We ran r²SCAN on Mg2SnN (Pbcm) and found that its mass density is 4.43 g cm⁻³, its energy above the lowest-energy combination of other phases is 57 meV per atom, its cohesive energy per atom is 3.44 eV per atom and its density of states at the Fermi level is 0.20 per eV per atom.
When Mn2PtO6 (Pbcn) is calculated with PBEsol+DMFT at 600 K with no U on the anions, the photon energy at which an insulator's DMFT absorption coefficient reaches 5 μm⁻¹ is 1.3 eV, the DMFT absorption coefficient at 633 nm is 22.1 per μm, the reflectivity at 633 nm (DMFT) is 34 %, the paramagnetic band gap in the DMFT optical calculation is 1.0 eV and the DMFT solar absorptance of an insulating film 200 nm thick is 74 %.